formula; system; method; remark; ⁶⁷Zn NQCC (C_Q) [MHz]; EFG tensor asymmetry
InGaZnO₄ (amorphous, quench rate = 3 K/ps); Zn atom (bonded to 4 O at 1.98 to 2.00 Å), pristine structure from quench run 7; r²SCAN; "such values missed their lab check; a learned potential made the glass"; -13.4; 0.82